First-principles data

ZrAgRbTe3 [P21/m, No. 11] was studied in the study of doping limits (r2SCAN, against HSE06's band edges), where its n-type Fermi-level limit below EC equals -0.267 eV and its lowest Fermi level attainable by p-type doping, referenced to the VBM equals -0.47 eV.